Simulation summary

CdThV2O8 [I-4m2]; DFT-r2SCAN; Cd-site V_zz 4.52 ×10²¹ V/m²; electric field gradient asymmetry η at the cadmium nucleus 0.00; Th-site V_zz 13.2 ×10²¹ V/m²; electric field gradient asymmetry η at the thorium nucleus 0.00; magnitude of the Th quadrupole coupling constant 994 MHz; highest-frequency Th NQR line 298 MHz
Ni4Al3Ge [R3, rhombohedral]; DFT-r2SCAN; Al-site V_zz -1.88 ×10²¹ V/m²; electric field gradient asymmetry η at the aluminum nucleus 0.23; magnitude of the Al quadrupole coupling constant 6.65 MHz; highest-frequency Al NQR line 1.97 MHz; Ge-site V_zz -7.14 ×10²¹ V/m²; electric field gradient asymmetry η at the germanium nucleus 0.00
BaAgPdF6 [P1, triclinic]; DFT-r2SCAN; Ag-site V_zz 1.20 ×10²¹ V/m²; electric field gradient asymmetry η at the silver nucleus 0.79; Ba-site V_zz 3.86 ×10²¹ V/m²; electric field gradient asymmetry η at the barium nucleus 0.52; magnitude of the Ba quadrupole coupling constant 22.0 MHz; highest-frequency Ba NQR line 11.5 MHz
Nb2V3Si4 [P21/c]; DFT-r2SCAN; Nb-site V_zz 1.78 ×10²¹ V/m²; electric field gradient asymmetry η at the niobium nucleus 0.73; magnitude of the Nb quadrupole coupling constant 13.7 MHz; highest-frequency Nb NQR line 2.19 MHz
ThCo5 [P6/mmm]; DFT-r2SCAN; Th-site V_zz 15.2 ×10²¹ V/m²; electric field gradient asymmetry η at the thorium nucleus 0.00; magnitude of the Th quadrupole coupling constant 1146 MHz; highest-frequency Th NQR line 344 MHz
Ca2Ga3Al5 [P-4m2, tetragonal]; DFT-r2SCAN; Ca-site V_zz 0.84 ×10²¹ V/m²; electric field gradient asymmetry η at the calcium nucleus 0.30; magnitude of the Ca quadrupole coupling constant 0.831 MHz; highest-frequency Ca NQR line 0.176 MHz
Ra2Sr2Sb2O [I4/mmm, tetragonal]; r2SCAN+rVV10; Ra-site V_zz 0.184 ×10²¹ V/m²; electric field gradient asymmetry η at the radium nucleus 0.00; Sr-site V_zz -8.84 ×10²¹ V/m²; electric field gradient asymmetry η at the strontium nucleus 0.01; magnitude of the Sr quadrupole coupling constant 65.2 MHz; highest-frequency Sr NQR line 10.9 MHz
Ag3Mn3TiS8 [R-3m]; DFT-r2SCAN; Ti-site V_zz 0.39 ×10²¹ V/m²; electric field gradient asymmetry η at the titanium nucleus 0.00; magnitude of the Ti quadrupole coupling constant 2.35 MHz; highest-frequency Ti NQR line 0.504 MHz
Ni2Pt7 [P-31m, trigonal]; DFT-r2SCAN; Ni-site V_zz -1.09 ×10²¹ V/m²; electric field gradient asymmetry η at the nickel nucleus 0.00; magnitude of the Ni quadrupole coupling constant 4.28 MHz; highest-frequency Ni NQR line 2.14 MHz
barium zirconium borate [R-3, rhombohedral]; DFT-r2SCAN; Ba-site V_zz 2.98 ×10²¹ V/m²; electric field gradient asymmetry η at the barium nucleus 0.00; magnitude of the Ba quadrupole coupling constant 17.0 MHz; highest-frequency Ba NQR line 8.49 MHz; Zr-site V_zz -0.58 ×10²¹ V/m²; electric field gradient asymmetry η at the zirconium nucleus 0.00
Ca2RhPd3Ga4 [P-4m2]; DFT-r2SCAN; Ca-site V_zz 0.58 ×10²¹ V/m²; electric field gradient asymmetry η at the calcium nucleus 0.59; magnitude of the Ca quadrupole coupling constant 0.572 MHz; highest-frequency Ca NQR line 0.118 MHz; Rh-site V_zz 4.20 ×10²¹ V/m²; electric field gradient asymmetry η at the rhodium nucleus 0.00
Nb2MnFe3 [R-3m, rhombohedral]; DFT-r2SCAN; Nb-site V_zz 0.50 ×10²¹ V/m²; electric field gradient asymmetry η at the niobium nucleus 0.00; magnitude of the Nb quadrupole coupling constant 3.83 MHz; highest-frequency Nb NQR line 0.639 MHz; Mn-site V_zz -1.86 ×10²¹ V/m²; electric field gradient asymmetry η at the manganese nucleus 0.00
SrRu2Ge2B [P4/mmm, tetragonal]; DFT-r2SCAN; B-site V_zz 1.85 ×10²¹ V/m²; electric field gradient asymmetry η at the boron nucleus 0.00; magnitude of the B quadrupole coupling constant 1.81 MHz; highest-frequency B NQR line 0.906 MHz
Ba9In4N [I4/m]; DFT-r2SCAN; N-site V_zz 1.69 ×10²¹ V/m²; electric field gradient asymmetry η at the nitrogen nucleus 0.00; magnitude of the N quadrupole coupling constant 0.834 MHz; highest-frequency N NQR line 0.625 MHz
MgW4O12 [P1, triclinic]; r2SCAN+U; Mg-site V_zz 1.23 ×10²¹ V/m²; electric field gradient asymmetry η at the magnesium nucleus 0.65; magnitude of the Mg quadrupole coupling constant 5.90 MHz; highest-frequency Mg NQR line 1.65 MHz
Fr2TlYI6 [Fm-3m, cubic]; r2SCAN+rVV10; Fr-site V_zz 0.00 ×10²¹ V/m²; Tl-site V_zz 0.00 ×10²¹ V/m²; Y-site V_zz 0.00 ×10²¹ V/m²; I-site V_zz 16.1 ×10²¹ V/m²; electric field gradient asymmetry η at the iodine nucleus 0.00; magnitude of the I quadrupole coupling constant 268 MHz
EuAg2Te2 [P-3m1]; r2SCAN+rVV10; Ag-site V_zz -0.32 ×10²¹ V/m²; electric field gradient asymmetry η at the silver nucleus 0.00; Eu-site V_zz 1.03 ×10²¹ V/m²; electric field gradient asymmetry η at the europium nucleus 0.00; magnitude of the Eu quadrupole coupling constant 22.5 MHz; highest-frequency Eu NQR line 6.74 MHz
Sc2AsSe [P4/mmm, tetragonal]; DFT-r2SCAN; As-site V_zz 0.42 ×10²¹ V/m²; electric field gradient asymmetry η at the arsenic nucleus 0.00; magnitude of the As quadrupole coupling constant 3.14 MHz; highest-frequency As NQR line 1.57 MHz; Se-site V_zz -1.02 ×10²¹ V/m²; electric field gradient asymmetry η at the selenium nucleus 0.00
Rb3TlPu3Se8 [R-3m, rhombohedral]; r2SCAN+rVV10; Rb-site V_zz -4.56 ×10²¹ V/m²; electric field gradient asymmetry η at the rubidium nucleus 0.52; magnitude of the Rb quadrupole coupling constant 14.7 MHz; highest-frequency Rb NQR line 7.68 MHz; Tl-site V_zz 0.36 ×10²¹ V/m²; electric field gradient asymmetry η at the thallium nucleus 0.00
Ag3RuI2Cl6 [C2/m]; r2SCAN+rVV10; Ru-site V_zz -9.41 ×10²¹ V/m²; electric field gradient asymmetry η at the ruthenium nucleus 0.07; magnitude of the Ru quadrupole coupling constant 105 MHz; highest-frequency Ru NQR line 31.4 MHz; I-site V_zz -32.5 ×10²¹ V/m²; electric field gradient asymmetry η at the iodine nucleus 0.84
CuC5NH3I4 [P-1]; r2SCAN+rVV10; Cu-site V_zz -5.10 ×10²¹ V/m²; electric field gradient asymmetry η at the copper nucleus 0.47; magnitude of the Cu quadrupole coupling constant 27.1 MHz; highest-frequency Cu NQR line 14.1 MHz; N-site V_zz -6.58 ×10²¹ V/m²; electric field gradient asymmetry η at the nitrogen nucleus 0.21
CsC10 [Im-3, cubic]; DFT-r2SCAN; Cs-site V_zz 6.57 ×10²¹ V/m²; electric field gradient asymmetry η at the cesium nucleus 0.91; magnitude of the Cs quadrupole coupling constant 0.545 MHz; highest-frequency Cs NQR line 0.106 MHz
RbK3Ag2Bi2 [Pm, monoclinic]; r2SCAN+rVV10; Rb-site V_zz -2.70 ×10²¹ V/m²; electric field gradient asymmetry η at the rubidium nucleus 0.32; magnitude of the Rb quadrupole coupling constant 8.72 MHz; highest-frequency Rb NQR line 4.43 MHz; Ag-site V_zz -17.8 ×10²¹ V/m²; electric field gradient asymmetry η at the silver nucleus 0.16
Ti4Nb2C3As3 [C2/c, monoclinic]; DFT-r2SCAN; Nb-site V_zz 1.01 ×10²¹ V/m²; electric field gradient asymmetry η at the niobium nucleus 0.52; magnitude of the Nb quadrupole coupling constant 7.82 MHz; highest-frequency Nb NQR line 1.27 MHz
MgPd3In2 [P-3m1, trigonal]; DFT-r2SCAN; Mg-site V_zz 0.04 ×10²¹ V/m²; In-site V_zz 0.29 ×10²¹ V/m²; electric field gradient asymmetry η at the indium nucleus 0.00; magnitude of the In quadrupole coupling constant 5.33 MHz; highest-frequency In NQR line 0.888 MHz
1T-lithium titanium disulfide [P-3m1, trigonal]; DFT-r2SCAN; Li-site V_zz -0.03 ×10²¹ V/m²; Ti-site V_zz -2.20 ×10²¹ V/m²; electric field gradient asymmetry η at the titanium nucleus 0.00; magnitude of the Ti quadrupole coupling constant 13.1 MHz; highest-frequency Ti NQR line 2.81 MHz; S-site V_zz -0.34 ×10²¹ V/m²
Ta4Fe4Si7 [I4/mmm, tetragonal]; DFT-r2SCAN; Fe-site V_zz -2.41 ×10²¹ V/m²; electric field gradient asymmetry η at the iron nucleus 0.61
Y2PtCuAl4 [Amm2, orthorhombic]; DFT-r2SCAN; Cu-site V_zz 2.60 ×10²¹ V/m²; electric field gradient asymmetry η at the copper nucleus 0.35; magnitude of the Cu quadrupole coupling constant 13.8 MHz; highest-frequency Cu NQR line 7.06 MHz
hexagonal perovskite caesium copper trichloride [P6_122, hexagonal]; r2SCAN+U+rVV10; Cs-site V_zz 3.38 ×10²¹ V/m²; electric field gradient asymmetry η at the cesium nucleus 0.76; magnitude of the Cs quadrupole coupling constant 0.280 MHz; highest-frequency Cs NQR line 0.056 MHz; Cu-site V_zz -16.1 ×10²¹ V/m²; electric field gradient asymmetry η at the copper nucleus 0.02
Sr3RuO6 [R-3, rhombohedral]; DFT-r2SCAN; Sr-site V_zz -3.18 ×10²¹ V/m²; electric field gradient asymmetry η at the strontium nucleus 0.86; magnitude of the Sr quadrupole coupling constant 23.5 MHz; highest-frequency Sr NQR line 3.67 MHz
Hf4ZrZn5 [P4/mmm]; DFT-r2SCAN; Zr-site V_zz -0.64 ×10²¹ V/m²; electric field gradient asymmetry η at the zirconium nucleus 0.00; magnitude of the Zr quadrupole coupling constant 2.71 MHz; highest-frequency Zr NQR line 0.813 MHz
(NH4)4HgBr6 [P4/mnc, tetragonal]; r2SCAN+rVV10; N-site V_zz 0.28 ×10²¹ V/m²; electric field gradient asymmetry η at the nitrogen nucleus 0.88; magnitude of the N quadrupole coupling constant 0.138 MHz; highest-frequency N NQR line 0.133 MHz